First-principles data

Within rVV10, CoAsO4 (C2/m) (at 4 GPa) is found to have a lowest zone-center optical phonon frequency (negative if imaginary) of 216.9 1/cm. MgGa2ZnBa (I-4m2) was studied in PBEsol, where its theoretical band gap equals 0.0 eV. HfZrBa2O6 (Fm-3m) was studied in GW (G0W0 from r2SCAN), where its theoretical band gap equals 5.1 eV. Zn2CdMg2S5 (I-4m2) (+1.5% biaxial strain in the (001) plane) was studied in PBEsol (remark: without LO-TO splitting), where its highest optical phonon frequency at Γ equals 397 1/cm. BiSbS3 (Pmn21) (on the lattice of BiSbSe3) was studied in r2SCAN+D3(BJ), where its theoretical band gap equals 1.4 eV. AlGa3PAs3 (P3m1) was studied in SevenNet-l3i5 (machine-learned potential), where its enthalpy of formation equals -0.4 eV/atom. K2TeO4 (I4/mmm) (on the lattice of Rb2TeO4) was studied in PBEsol, where its theoretical minimum direct band gap equals 1.720 eV. SnZnPbMgTe4 (P2/m) was studied in SG4, where its volume per atom equals 28 A^3/atom. Zr3Ag2AuAl3 (P-62m) was studied in vdW-DF-cx, where its enthalpy of formation equals -0.4 eV/atom. Within HSE06, Al4CdSb4Se (R3m) is found to have a theoretical band gap of 1.5 eV. Within HISS, AuBaO2 (P63/mmc) (remark: without LO-TO splitting) is found to have a highest optical phonon frequency at Γ of 731 1/cm. Within PBEsol, In2Cu2STe3 (C2) is found to have a lowest zone-center optical phonon frequency (negative if imaginary) of 52.25 1/cm.